Calculated properties

Formula; Space group; Case; Theory; Result
GdSiO; C2/m; -1% [112̄0] uniaxial strain; GGA-PBEsol; "highest zone-centre vibration of the computed cell 492.2 cm⁻¹; largest spin moment on one atom 6.797 μB; energy relative to the unstrained cell 0.892 meV/atom; uniaxial stress, positive in tension -1.649 GPa"
LaPtBr; P-3m1; -; PET-OMat-S+D3(BJ) (machine-learned potential); highest zone-centre vibration of the computed cell 176.3 cm⁻¹
Al2P2Se5S; Cm; -; r²SCAN+D3(BJ); "highest zone-centre vibration of the computed cell 484.2 cm⁻¹; energy of mixing from AlPSe3 and AlPS3 in the C2/m structure 34.06 meV/atom"
LaLu3O6; Pmn21; -; GGA-PBEsol; "highest zone-centre vibration of the computed cell 588.9 cm⁻¹; energy of mixing from La2O3 and Lu2O3 in the Pnma structure 18.86 meV/atom"